Crystal & Space group & System & Method & Remark & Result & experiment \\
\hline
WCo & Pmma, #51 & - & PBEsol & - & density 15.87 g/cm³; mean distance to the nearest neighbour 2.569 Å; lattice constant a 4.246 Å; lattice constant b 2.639 Å; lattice constant c 4.534 Å; mean distance from the W site to its 8 nearest neighbours 2.591 Å & - \\
rock-salt LiCl & Fm-3m & +1.6% biaxial strain in the (110) plane & PBEsol & - & density 2.122 g/cm³; mean distance to the nearest neighbour 2.540 Å; shortest distance from Li to its first shell of neighbours 2.540 Å; longest distance from Li to its first shell of neighbours 2.571 Å; strain normal to the (110) plane -0.838 % & unstrained LiCl (Fm-3m): density 2.068 g/cm³ (single crystal, 295 K) \\
ScB3N4 & P-6m2 & - & rev-vdW-DF2 & - & density 2.571 g/cm³; mean distance to the nearest neighbour 1.657 Å; lattice constant a 2.869 Å; lattice constant c 12.08 Å; mean distance from the Sc site to its 3 nearest neighbours 1.657 Å & - \\
ordered In₀.₅Sc₀.₅N & I4̄2d, #122 & - & PBE & - & density 5.080 g/cm³; mean distance to the nearest neighbour 2.132 Å; lattice constant a 4.957 Å; lattice constant c 9.991 Å; mean distance from the Sc site to its 4 nearest neighbours 2.111 Å & - \\
SnMgLa₂O₆ & P4/mmm, #123 & - & PBEsol & - & density 6.789 g/cm³; mean distance to the nearest neighbour 2.119 Å; lattice constant a 3.971 Å; lattice constant c 8.015 Å; mean distance from the Mg site to its 6 nearest neighbours 1.989 Å & - \\
ordered CdSe₀.₅Te₀.₅ & R3m, #160 & - & PBE & - & density 5.432 g/cm³; mean distance to the nearest neighbour 2.732 Å; lattice constant a 4.535 Å; lattice constant c 22.21 Å; mean distance from the Cd site to its 4 nearest neighbours 2.779 Å & - \\
Cd4SSe2Te & Pmm2 & - & rev-vdW-DF2 & - & density 6.680 g/cm³; mean distance to the nearest neighbour 2.758 Å; lattice constant a 4.072 Å; lattice constant b 11.48 Å; lattice constant c 4.078 Å; mean distance from the Cd site to its 3 nearest neighbours 2.825 Å & - \\
Ti₂HfPb₃O₉ & P4/mmm, #123 & - & PBEsol & - & density 9.043 g/cm³; mean distance to the nearest neighbour 2.126 Å; lattice constant a 4.007 Å; lattice constant c 11.89 Å; mean distance from the Hf site to its 6 nearest neighbours 2.036 Å & - \\
WVN₂ & R3̄m, #166 & - & PBE & doubtful & density 11.41 g/cm³; mean distance to the nearest neighbour 2.101 Å; lattice constant a 2.950 Å; lattice constant c 15.22 Å; mean distance from the V site to its 6 nearest neighbours 2.077 Å & - \\
NiPtCo₂ & Cmmm, #65 & - & PBEsol & - & density 13.10 g/cm³; mean distance to the nearest neighbour 2.524 Å; lattice constant a 5.048 Å; lattice constant b 7.231 Å; lattice constant c 2.581 Å; mean distance from the Pt site to its 12 nearest neighbours 2.554 Å & - \\
PtWSe₄ & P2/m, #10 & - & r2SCAN+rVV10 & - & density 8.820 g/cm³; mean distance to the nearest neighbour 2.527 Å; lattice constant a 5.688 Å; lattice constant b 3.545 Å; lattice constant c 6.491 Å; β of the conventional cell 91.60 ° & - \\
B2 AgLi & - & - & PBE & - & density 5.993 g/cm³; mean distance to the nearest neighbour 2.744 Å; lattice constant a 3.169 Å; mean distance from the Ag site to its 8 nearest neighbours 2.744 Å & density 5.99 g/cm³ (CsCl type), a = 3.17 Å (β, cP2) \\
Cd₅Ag₅Sr₂ & P6̄m2, #187 & - & PBE & - & density 7.361 g/cm³; mean distance to the nearest neighbour 2.979 Å; lattice constant a 5.935 Å; lattice constant c 9.441 Å; mean distance from the Ag site to its first shell of neighbours 2.915 Å & - \\
cubic NiLaO₃ & - & - & r2SCAN & - & density 7.399 g/cm³; mean distance to the nearest neighbour 2.061 Å; lattice constant a 3.806 Å; mean distance from the Ni site to its 6 nearest neighbours 1.903 Å & NiLaO3 (perovskite, R-3c): density 7.212 g/cm³ (from unit-cell volume) \\
CsSrCl3 & Cm & - & PBEsol & - & density 3.049 g/cm³; mean distance to the nearest neighbour 2.980 Å; lattice constant a 7.957 Å; lattice constant b 7.939 Å; lattice constant c 5.636 Å; β of the conventional cell 90.50 ° & - \\
Tl & P63/mmc & at 4.5 GPa & PBE & - & density 12.31 g/cm³; change in volume -11.38 % & Tl (hexagonal, P63/mmc) at ambient pressure: density 11.87 g/cm³ (293 K) \\